Relaxed structures from a DFT study of these cases:
- a 2-atom Co cluster on Ge(100)-(2×1), with one H on each dimer atom
- a single Co adatom on Ge(100)-(2×1), with one H on each dimer atom
- a 3-atom Co cluster on Ge(100)-(2×1), with one H on each dimer atom

They can include metastable forms and reference structures, such as a clean host or a free molecule. Learned potentials proposed many of the starting structures, and made any amorphous part.

A slab (Co2Ge56H24, net moment 4 μB), relaxed in PBEsol with the first 32 atoms held:
82
Lattice="11.3135 0 0 0 11.3135 0 0 0 29.2" pbc="T T F"
H 3.676 0.85 2.007
H 9.33 0.848 2
H 4.807 1.982 2.007
H 10.466 1.984 2
H 0.845 3.676 2
H 6.504 3.679 2.007
H 1.981 4.812 2
H 7.635 4.81 2.007
H 3.673 6.505 2
H 9.332 6.507 2.007
H 4.81 7.641 2
H 10.464 7.638 2.007
H 0.847 9.335 2.007
H 6.502 9.333 2
H 1.979 10.467 2.007
H 7.638 10.469 2
Ge 2.827 0.002 2.937
Ge 8.484 0.002 2.937
Ge -0.001 2.83 2.937
Ge 5.656 2.83 2.937
Ge 2.827 5.659 2.937
Ge 8.484 5.659 2.937
Ge -0.001 8.487 2.937
Ge 5.656 8.487 2.937
Ge 1.413 1.416 4.352
Ge 7.07 1.416 4.352
Ge 4.241 4.244 4.352
Ge 9.898 4.244 4.352
Ge 1.413 7.073 4.352
Ge 7.07 7.073 4.352
Ge 4.241 9.901 4.352
Ge 9.898 9.901 4.352
Ge 5.669 0.007 5.762
Ge 11.269 0.031 5.77
Ge 8.51 2.786 5.759
Ge 2.799 2.873 5.771
Ge 0.043 5.632 5.759
Ge 5.633 5.655 5.763
Ge 2.822 8.473 5.762
Ge 8.487 8.51 5.763
Ge 4.253 1.464 7.114
Ge 7.047 4.18 7.098
Ge 9.962 7.097 7.098
Ge 1.363 9.889 7.112
Ge 4.177 7.014 7.219
Ge 7.13 9.966 7.219
Ge 9.886 1.42 7.296
Ge 1.41 4.257 7.296
Ge 2.736 0.09 8.402
Ge 8.609 5.535 8.359
Ge 5.664 8.48 8.49
Ge 5.654 2.824 8.582
Ge 0.005 8.488 8.581
Ge 8.493 0.019 8.808
Ge 11.285 2.859 8.752
Ge 2.811 5.65 8.808
Ge 7.189 6.939 9.665
Ge 4.19 9.961 9.719
Ge 1.461 1.366 10.046
Ge 4.379 4.242 10.14
Ge 9.804 4.341 10.113
Ge 9.9 9.764 10.14
Ge 7.007 1.508 10.183
Ge 1.325 7.14 10.182
Ge 5.027 0.412 11.227
Ge 2.422 9.119 11.229
Ge 3.358 2.293 11.294
Ge 0.535 10.783 11.296
Ge 7.85 3.526 11.371
Ge 10.62 6.296 11.37
Ge 6.106 5.4 11.544
Ge 8.739 8.034 11.536
Co 6.357 7.787 11.574
H 4.793 7.862 12.136
H 6.281 9.34 12.15
Co 4.676 9.463 12.052
H 2.977 2.571 12.772
H 8.329 3.136 12.799
H 11.007 5.819 12.799
H 3.274 9.338 12.802
H 4.804 10.876 12.79
H 0.255 11.166 12.773

A slab (Co2Ge56H24, net moment 4 μB), relaxed in rev-vdW-DF2 with the first 32 atoms held:
82
Lattice="11.3135 0 0 0 11.3135 0 0 0 29.2" pbc="T T F"
H 3.676 0.85 2.007
H 9.33 0.848 2
H 4.807 1.982 2.007
H 10.466 1.984 2
H 0.845 3.676 2
H 6.504 3.679 2.007
H 1.981 4.812 2
H 7.635 4.81 2.007
H 3.673 6.505 2
H 9.332 6.507 2.007
H 4.81 7.641 2
H 10.464 7.638 2.007
H 0.847 9.335 2.007
H 6.502 9.333 2
H 1.979 10.467 2.007
H 7.638 10.469 2
Ge 2.827 0.002 2.937
Ge 8.484 0.002 2.937
Ge -0.001 2.83 2.937
Ge 5.656 2.83 2.937
Ge 2.827 5.659 2.937
Ge 8.484 5.659 2.937
Ge -0.001 8.487 2.937
Ge 5.656 8.487 2.937
Ge 1.413 1.416 4.352
Ge 7.07 1.416 4.352
Ge 4.241 4.244 4.352
Ge 9.898 4.244 4.352
Ge 1.413 7.073 4.352
Ge 7.07 7.073 4.352
Ge 4.241 9.901 4.352
Ge 9.898 9.901 4.352
Ge 5.667 0.011 5.789
Ge 11.272 0.027 5.8
Ge 8.502 2.795 5.794
Ge 2.805 2.866 5.802
Ge 0.036 5.638 5.794
Ge 5.636 5.654 5.793
Ge 2.815 8.477 5.788
Ge 8.492 8.505 5.793
Ge 4.254 1.457 7.185
Ge 7.054 4.197 7.174
Ge 9.948 7.086 7.174
Ge 1.359 9.885 7.179
Ge 9.883 1.414 7.343
Ge 1.419 4.258 7.343
Ge 4.183 7.029 7.259
Ge 7.124 9.961 7.259
Ge 2.743 0.071 8.505
Ge 8.569 5.573 8.502
Ge 5.656 8.492 8.567
Ge 5.67 2.819 8.671
Ge 0.005 8.474 8.674
Ge 11.286 2.858 8.812
Ge 2.837 5.651 8.875
Ge 8.499 11.306 8.879
Ge 7.161 7.005 9.847
Ge 4.21 9.966 9.879
Ge 1.451 1.374 10.148
Ge 9.822 4.335 10.215
Ge 7.039 1.493 10.284
Ge 4.403 4.255 10.252
Ge 1.346 7.117 10.285
Ge 9.887 9.738 10.266
Ge 5.034 0.449 11.361
Ge 3.332 2.329 11.428
Ge 2.41 9.114 11.374
Ge 0.51 10.806 11.438
Ge 7.908 3.474 11.528
Ge 10.674 6.251 11.534
Ge 6.13 5.347 11.743
Ge 8.785 8.022 11.774
Co 6.408 7.713 11.875
H 6.323 9.315 12.304
Co 4.702 9.412 12.295
H 4.836 7.799 12.405
H 2.943 2.606 12.912
H 8.416 3.044 12.941
H 11.115 5.724 12.938
H 3.193 9.246 12.938
H 4.889 10.963 12.889
H 0.234 11.201 12.921

A slab (Co3Ge56H24, net moment 5 μB), relaxed in r2SCAN+rVV10 with the first 32 atoms held:
83
Lattice="11.3135 0 0 0 11.3135 0 0 0 29.2" pbc="T T F"
H 3.676 0.85 2.007
H 9.33 0.848 2
H 4.807 1.982 2.007
H 10.466 1.984 2
H 0.845 3.676 2
H 6.504 3.679 2.007
H 1.981 4.812 2
H 7.635 4.81 2.007
H 3.673 6.505 2
H 9.332 6.507 2.007
H 4.81 7.641 2
H 10.464 7.638 2.007
H 0.847 9.335 2.007
H 6.502 9.333 2
H 1.979 10.467 2.007
H 7.638 10.469 2
Ge 2.827 0.002 2.937
Ge 8.484 0.002 2.937
Ge -0.001 2.83 2.937
Ge 5.656 2.83 2.937
Ge 2.827 5.659 2.937
Ge 8.484 5.659 2.937
Ge -0.001 8.487 2.937
Ge 5.656 8.487 2.937
Ge 1.413 1.416 4.352
Ge 7.07 1.416 4.352
Ge 4.241 4.244 4.352
Ge 9.898 4.244 4.352
Ge 1.413 7.073 4.352
Ge 7.07 7.073 4.352
Ge 4.241 9.901 4.352
Ge 9.898 9.901 4.352
Ge 0.017 5.637 5.745
Ge 8.463 8.505 5.746
Ge 11.293 0.028 5.755
Ge 8.499 2.809 5.767
Ge 2.804 2.857 5.765
Ge 5.635 5.673 5.767
Ge 2.853 8.467 5.755
Ge 5.682 11.292 5.765
Ge 4.245 1.419 7.108
Ge 7.057 4.232 7.12
Ge 9.905 7.079 7.067
Ge 1.419 9.907 7.081
Ge 9.902 1.417 7.245
Ge 1.398 4.249 7.237
Ge 4.243 7.076 7.244
Ge 7.074 9.887 7.237
Ge 8.496 5.67 8.442
Ge 0.002 8.49 8.436
Ge 2.828 0.003 8.489
Ge 5.646 2.821 8.556
Ge 0.024 2.807 8.702
Ge 2.811 5.666 8.675
Ge 5.633 8.512 8.702
Ge 8.491 11.299 8.675
Ge 9.869 4.346 9.988
Ge 7.172 7.044 9.987
Ge 1.342 7.168 9.986
Ge 9.993 9.83 9.986
Ge 6.965 1.315 10.096
Ge 1.527 1.395 10.091
Ge 4.141 4.14 10.096
Ge 4.22 10.014 10.09
Co 4.225 1.401 10.224
Ge 7.93 3.337 11.086
Ge 6.162 5.105 11.086
Ge 10.801 6.21 11.271
Ge 9.035 7.976 11.271
Ge 2.303 9.028 11.258
Ge 0.54 10.791 11.258
Ge 5.561 0.043 11.744
Ge 2.869 2.738 11.745
H 11.178 5.821 12.71
H 8.647 8.353 12.71
H 2.652 8.625 12.702
H 0.137 11.14 12.702
Co 4.852 2.026 12.83
H 8.104 3.362 12.784
H 6.186 5.279 12.784
Co 6.468 3.643 12.988
H 6.416 2.131 13.489
H 4.955 3.59 13.488

A slab (Co3Ge56H24, net moment 5 μB), relaxed in PBEsol with the first 32 atoms held:
83
Lattice="11.3135 0 0 0 11.3135 0 0 0 29.2" pbc="T T F"
H 3.676 0.85 2.007
H 9.33 0.848 2
H 4.807 1.982 2.007
H 10.466 1.984 2
H 0.845 3.676 2
H 6.504 3.679 2.007
H 1.981 4.812 2
H 7.635 4.81 2.007
H 3.673 6.505 2
H 9.332 6.507 2.007
H 4.81 7.641 2
H 10.464 7.638 2.007
H 0.847 9.335 2.007
H 6.502 9.333 2
H 1.979 10.467 2.007
H 7.638 10.469 2
Ge 2.827 0.002 2.937
Ge 8.484 0.002 2.937
Ge -0.001 2.83 2.937
Ge 5.656 2.83 2.937
Ge 2.827 5.659 2.937
Ge 8.484 5.659 2.937
Ge -0.001 8.487 2.937
Ge 5.656 8.487 2.937
Ge 1.413 1.416 4.352
Ge 7.07 1.416 4.352
Ge 4.241 4.244 4.352
Ge 9.898 4.244 4.352
Ge 1.413 7.073 4.352
Ge 7.07 7.073 4.352
Ge 4.241 9.901 4.352
Ge 9.898 9.901 4.352
Ge 11.299 0.028 5.77
Ge 8.497 2.814 5.779
Ge 2.789 2.866 5.754
Ge 0.011 5.64 5.75
Ge 5.639 5.672 5.779
Ge 2.854 8.473 5.77
Ge 8.466 8.499 5.751
Ge 5.691 11.278 5.753
Ge 4.246 1.42 7.061
Ge 9.893 7.067 7.091
Ge 1.429 9.917 7.126
Ge 1.387 4.249 7.244
Ge 7.045 4.22 7.155
Ge 7.074 9.875 7.244
Ge 9.908 1.421 7.262
Ge 4.246 7.082 7.262
Ge 2.874 0.049 8.511
Ge 5.605 2.78 8.549
Ge 8.483 5.658 8.491
Ge 11.311 8.485 8.458
Ge 0.032 2.808 8.739
Ge 2.809 5.656 8.677
Ge 5.633 8.52 8.739
Ge 8.481 11.298 8.677
Ge 9.859 4.331 10.044
Ge 7.156 7.034 10.044
Ge 1.344 7.159 10.004
Ge 9.984 9.832 10.004
Ge 6.921 1.297 10.087
Ge 1.563 1.407 10.148
Ge 4.123 4.096 10.087
Ge 4.232 10.051 10.148
Co 4.2 1.376 10.367
Ge 7.88 3.312 11.098
Ge 6.138 5.055 11.097
Ge 10.801 6.214 11.306
Ge 9.039 7.976 11.306
Ge 2.297 9.032 11.272
Ge 0.544 10.785 11.272
Ge 5.628 0.013 11.795
Ge 2.838 2.804 11.796
Co 4.867 2.042 12.675
H 2.649 8.634 12.729
H 0.146 11.138 12.729
H 7.974 3.17 12.832
H 5.996 5.149 12.831
H 11.188 5.839 12.757
H 8.664 8.363 12.757
Co 6.398 3.573 12.973
H 6.338 2.114 13.571
H 4.938 3.513 13.57

A slab (Co3Ge56H24, net moment 5 μB), relaxed in rev-vdW-DF2 with the first 32 atoms held:
83
Lattice="11.3135 0 0 0 11.3135 0 0 0 29.2" pbc="T T F"
H 3.676 0.85 2.007
H 9.33 0.848 2
H 4.807 1.982 2.007
H 10.466 1.984 2
H 0.845 3.676 2
H 6.504 3.679 2.007
H 1.981 4.812 2
H 7.635 4.81 2.007
H 3.673 6.505 2
H 9.332 6.507 2.007
H 4.81 7.641 2
H 10.464 7.638 2.007
H 0.847 9.335 2.007
H 6.502 9.333 2
H 1.979 10.467 2.007
H 7.638 10.469 2
Ge 2.827 0.002 2.937
Ge 8.484 0.002 2.937
Ge -0.001 2.83 2.937
Ge 5.656 2.83 2.937
Ge 2.827 5.659 2.937
Ge 8.484 5.659 2.937
Ge -0.001 8.487 2.937
Ge 5.656 8.487 2.937
Ge 1.413 1.416 4.352
Ge 7.07 1.416 4.352
Ge 4.241 4.244 4.352
Ge 9.898 4.244 4.352
Ge 1.413 7.073 4.352
Ge 7.07 7.073 4.352
Ge 4.241 9.901 4.352
Ge 9.898 9.901 4.352
Ge 11.304 0.024 5.804
Ge 8.493 2.818 5.812
Ge 2.791 2.864 5.78
Ge 0.009 5.642 5.781
Ge 5.644 5.667 5.811
Ge 2.849 8.479 5.804
Ge 8.467 8.497 5.781
Ge 5.689 11.279 5.78
Ge 4.25 1.424 7.115
Ge 7.045 4.22 7.229
Ge 9.897 7.071 7.154
Ge 1.436 9.924 7.205
Ge 9.906 1.42 7.313
Ge 1.387 4.245 7.296
Ge 4.246 7.08 7.313
Ge 7.071 9.875 7.296
Ge 2.891 0.065 8.617
Ge 5.597 2.772 8.644
Ge 8.488 5.663 8.584
Ge 11.312 8.487 8.556
Ge 0.035 2.802 8.819
Ge 2.814 5.649 8.755
Ge 5.627 8.523 8.819
Ge 8.474 11.302 8.755
Ge 1.351 7.148 10.121
Ge 9.974 9.839 10.121
Ge 6.909 1.279 10.213
Ge 4.105 4.083 10.213
Ge 9.866 4.325 10.16
Ge 7.15 7.04 10.16
Ge 1.566 1.418 10.28
Ge 4.244 10.054 10.28
Co 4.203 1.378 10.615
Ge 7.884 3.298 11.242
Ge 6.123 5.059 11.241
Ge 2.306 9.02 11.424
Ge 0.532 10.794 11.424
Ge 10.811 6.202 11.46
Ge 9.028 7.985 11.46
Ge 2.766 2.866 11.99
Ge 5.691 11.255 11.989
Co 4.849 2.024 12.829
H 11.215 5.811 12.911
H 8.637 8.39 12.911
H 2.669 8.603 12.881
H 0.115 11.157 12.881
H 7.999 3.216 12.98
H 6.041 5.174 12.98
Co 6.393 3.567 13.159
H 6.34 2.105 13.754
H 4.93 3.515 13.754
